1. Ta4Mn5CoAl2 in Amm2, (101) surface: r²SCAN surface energy γ 2.77 J/m2
2. NaAlH4 in I41/a, (001) surface: r²SCAN surface energy γ 0.20 J/m2
3. Cr2Se2S (013) surface in Pna21, #33: r2SCAN+rVV10 (remark: may be polar) surface energy γ 0.84 J/m2
4. TcAs3 (301) surface in Pnma, #62: r²SCAN surface energy γ 1.06 J/m2
5. Fr2AgBiBr6 in Fm-3m, (110) surface: r²SCAN surface energy γ 0.18 J/m2
6. TiCr2CN2 (11-22) surface in P-3m1, #164: r²SCAN surface energy γ 2.52 J/m2
7. NiCrGdSmSi4 (001) surface in Pmmn, #59: r²SCAN surface energy γ 1.55 J/m2
8. AlFe2Ge (213) surface in I4/mmm, #139: r²SCAN surface energy γ 1.15 J/m2